{"compound": "GaSc2N3", "space_group": "I4/mmm", "method": "PBEsol", "volume [A^3/atom]": 11}
{"compound": "NiAs-type BiNi", "method": "optB88-vdW", "density of states within about 0.4 eV of the Fermi energy [states/eV per atom]": 0.645}